First-principles data

| Compound | Symmetry | Theory | Volume dependence of the magnetic moment, ∂ln m/∂ln V | Bulk modulus (K) [GPa] |
|---|---|---|---|---|
| Ti3Ge | Pmmn | r2SCAN | 9.16 | 123 |
| AuCuPdTi | I-4m2 | r2SCAN | 1.38 | 171 |